Simulation summary

Within DD-PBE0 on HSE06 geometries, F substituting for O neighboring La substituting for Hf in ordered Hf0.5Zr0.5O2 (Pc) (polar orthorhombic phase, Hf and Zr in alternate (001) planes, charge -1, spin 1/2, on the O site with 1 Hf and 2 Zr at a mean 2.11 Å, about C1 symmetry, nucleus: Zr with 6 O at 2.10 to 2.40 Å and 1 F at 2.16 Å, with the most spin) (remark: hardly checked against measurements for such a metal; the orbital term is left out, and may be large; the isotropic part lacks core polarization) is found to have an axial ⁹¹Zr hyperfine coupling b (A∥ = a + 2b) of -13.3 MHz. Within PBEsol on HSE06 geometries, Cl on O's site next to Sr on Zr's site in monoclinic ZrO2 (P21/c) (charge -2, spin 1/2, on the O site with 3 Zr at a mean 2.09 Å, about C1 symmetry, nucleus: Zr with 7 O at 2.06 to 2.30 Å, 3.09 Å from the atom with the most spin) (remark: hardly checked against measurements for such a metal; the orbital term is left out, and may be large; the isotropic part lacks core polarization) is found to have an axial ⁹¹Zr hyperfine coupling b (A∥ = a + 2b) of -7.38 MHz. Ti substituting for Hf neighboring Zr substituting for Hf in polar orthorhombic hafnium oxide (Pca21) (charge +1, spin 1/2, about C1 symmetry, nucleus: Zr with 7 O at 2.01 to 2.51 Å, part of the defect, 4.68 Å from the atom with the most spin) was studied in HSE06 (remark: hardly checked against measurements for such a metal; a lower, rearranged state exists; the electron may be partly the host's own; the isotropic part lacks core polarization), where its axial ⁹¹Zr hyperfine coupling b (A∥ = a + 2b) equals -1.39 MHz.